An Al atom (bonded to 4 O at 1.70 to 1.85 Å; 0.6 Å into the amorphous HfO2 from the SiO2/HfO2 interface nearest the channel's upper face) in a stack of Al-doped HfO2/SiO2 on Si(001) was studied in r²SCAN ΔSCF on HSE06 geometries (remark: atoms' shifts narrowly missed their lab check; one small model of the interface), where its Al 2p binding energy relative to the Si valence band maximum, calibrated to one experimental peak equals 75.50 eV.

The reaction [C2F3O2]* + HfCl4 → Cl* + [C2F3O2]HfCl3* at a full inhibitor layer of CF3COOH (bound by CF3COOH → C2O2F3* + ½ H2; 6.3 per nm²), less one molecule per cell, on bare Ru(0001) (1.57 nm² cell, gas at 10 Pa) was studied in transition-state theory on rev-vdW-DF2//r²SCAN+rVV10 (remark: not checked against measurements; from a constrained structure, not a true saddle; the top may be a constrained point on the way into the layer; with estimated vibrations), where its log10 of the surface reaction rate constant relative to the adsorbed state, k in s⁻¹, T = 250 °C equals 0.5.

An O atom (of a hydroxyl; neighbours Ga at 1.93 Å (which has 4 O), In at 2.28 Å (6 O); H at 1.010 Å; 1.01 Å from the defect) at interstitial H (charge +1; as a hydroxyl; nearest metals Ga at 2.4 Å, In at 2.7 Å, Ga at 2.8 Å, In at 2.8 Å and In at 2.8 Å) in amorphous InGaZnO_x (In/Ga/Zn molar ratio 4/2/3) was studied in r2SCAN (remark: not checked against measurements; a learned potential made the glass; without the cell's charged background, about 0.2 eV higher per unit of positive charge; with the core hole its sign may differ), where its initial-state chemical shift of the O 1s binding energy from its mean in the defect-free film equals 0.93 eV and its initial-state O 1s core-level binding energy shift relative to the same atom in the defect-free structure equals 1.05 eV.

An O atom (bonded to 5 In; to 4 In without the defect; 3.05 Å from the defect) at an O vacancy (charge +2; the missing O was bonded to 3 In and 1 Zn; nearest metals Zn at 2.5 Å, In at 2.6 Å, In at 2.7 Å, In at 2.7 Å and In at 3.0 Å) in amorphous ternary oxide containing indium and zinc in a mole ratio of 5 to 1 was studied in r2SCAN (remark: not checked against measurements; a learned potential made the glass; without the cell's charged background, about 0.2 eV higher per unit of positive charge; with the core hole its sign may differ), where its initial-state chemical shift of the O 1s binding energy from its mean in the defect-free film equals 0.26 eV and its initial-state O 1s core-level binding energy shift relative to the same atom in the defect-free structure equals 0.37 eV.

The Sn-vacancy pair (Sn_Hf–V_O) in monoclinic HfO2 (on the O site with 3 Hf neighbours at a mean 2.08 Å, net spin 1 μB at charge -1 and 0 μB at charge -2) was studied in DD-r²SCAN, where its charge-state transition level (-2/-1) referenced to the VBM equals 5.64 eV and its charge-state transition level (-2/-1) under the CBM equals 0.94 eV.

Within rev-vdW-DF2, the reaction SiH* → H* + Si* on Ir(111) (remark: the saddle is mainly another motion than the bond's breaking) is found to have a stretched Si-H bond length in the TS geometry (bond breaking) of 1.54 Å, a transition-state imaginary-mode wavenumber with immobile slab atoms, sign dropped of 741 cm-1, a total net Bader charge of the adsorbed species in the TS geometry of 0.92 e and a ZPE(TS) − ZPE(reactant state) of -0.05 eV.

A freestanding 0.56-nm-diameter nanowire oriented along the [111] direction of RuSi (Pm-3m) (10 atoms per repeat, as Ru5Si5, 300 K, current along the wire) was studied in RPBE on rescaled r²SCAN geometries (remark: not checked against measurements; very sensitive to the Fermi level), where its Sharvin conductance equals 1.44 G₀, its ballistic conductance per unit cross-sectional area equals 0.444 ×10¹⁵ S/m², its ballistic conductance per unit area relative to bulk equals 0.997, its conductivity ratio σ/σ_bulk assuming equal, constant relaxation times equals 0.304 and its ratio of majority-spin to total ballistic conductance equals 59 %.

Within r²SCAN on r²SCAN+rVV10 geometries, the reaction Si-H + H2O → Si-OH + H2 of one molecule with one Si-H bond in hydrogenated amorphous SiCN with 21 atomic percent hydrogen (simulated as Si46N32C26H28) (at one 1.46 Å bond picked as typical, with the attacked Si bonded to 1 H and 3 N, and the leaving H to 1 Si) (remark: barely checked against measurements; the glass is a bond-switching model; this glass's gap and easiest reactions may be those of defects; probably about 0.2 eV too low, to judge by coupled cluster on molecules) is found to have a TS energy (relative to the isolated molecule and bare glass) of 1.88 eV.

H2O2 on the bare tungsten (110) surface (coverage 0.88 per nm², intact) was studied in r²SCAN+rVV10 (remark: at best metastable, as a reacted form is lower in r2SCAN+rVV10), where its adsorbate charge state from Bader charge analysis (net charge, electron gain negative) equals -0.13 e and its adsorption-induced work function change equals -0.06 eV.

Within r²SCAN + T-matrix and Boltzmann transport, Ge on the In site (Ge_In) in GaInZnO4 (R3m) (ordered model, charge +1, no free-carrier scattering, averaged over directions) (remark: this method missed its lab check on dopants that give free carriers; the defect's scattering is probably a little low; the real, disordered material conducts heat much less well) is found to have a lattice thermal conductivity κ_L (300 K, 1e17 defects/cm³) of 24.8 W/(m·K), a lattice thermal conductivity (LTC) with 1 × 10^18 defects/cm^3 at T = 300 K of 24.7 W/(m·K), a lattice thermal conductivity at 300 K for a defect concentration of 1 × 10¹⁹ cm⁻³ of 24.5 W/(m·K), a lattice thermal conductivity at 300 K for a defect concentration of 1 × 10²⁰ cm⁻³ of 22.9 W/(m·K) and a lattice thermal conductivity at 300 K for a defect concentration of 1 × 10²¹ cm⁻³ of 16.7 W/(m·K).

nitrogen incorporated in place of oxygen in the amorphous Ga2O3 network (charge +1, as N bonded to an O, with O bonded to Ga at 1.92 Å, and N bonded to Ga at 1.89 Å, Ga at 1.92 Å, Ga at 2.08 Å) was studied in r2SCAN (remark: a learned potential made the glass), where its O-N bond length equals 1.538 Å, its harmonic frequency of the defect's highest localized mode with the host clamped equals 781 cm-1, its Bader charge on that O atom equals -0.82 e and its Bader charge on that N atom equals -0.98 e.

Within r2SCAN, missing oxygen atom in amorphous In-Ga-Zn oxide with In, Ga and Zn in the atomic ratio 1:2:1 (171-atom sample no. 2, Fermi level at the conduction band minimum, against ½O2) (remark: a learned potential made the glass; not checked against measurements) is found to have an E_form (q = 0, most stable site) of 2.68 eV.

Experiment gives Ta4GaSe8 (F-43m) a = 10.385 Å (cubic lacunar spinel, polycrystal, 298 K, X-ray diffraction). lacunar spinel Ta4GaSe8 was studied in r2SCAN, where its cell parameter a equals 10.445 Å.

Within RPBE, fcc Cu Σ3(111)[1-10] symmetrical tilt grain boundary with Hf solute (one solute atom per 0.66 nm²) (remark: only its sign in r2SCAN was checked against measurements) is found to have a Rice-Wang change in work of separation per solute atom, solute at its most stable site on either fracture surface (negative if embrittling) of -0.14 eV.

A P interstitial defect (P_i) in AlNi (Pm-3m) (most stable site, P next to 4 Ni and 4 Al) was studied in r2SCAN, where its minimum P-Ni distance equals 2.07 Å, its minimum P-Al distance equals 2.15 Å and its P offset from the nearest ideal Al position equals 1.54 Å.

Within PBEsol (partly with r²SCAN force constants) + T-matrix and Boltzmann transport, Sb on the Al site (Sb_Al) in alpha-Al2O3 (R-3c) (charge -2, Sb relaxed off the site, no free-carrier scattering, 1e20 defects/cm³, 300 K, relaxation-time approximation) (remark: the same calculation in r2SCAN missed its lab check on dopants that give free carriers; the defect's scattering is probably a little low; may not be converged in the phonon mesh; the change in the bonds probably reaches beyond the atoms calculated) is found to have a 50% accumulation frequency of the lattice thermal conductivity of 4.3 THz and a phonon mean free path (MFP) at which cumulative κ reaches 50% of the total of 34 nm.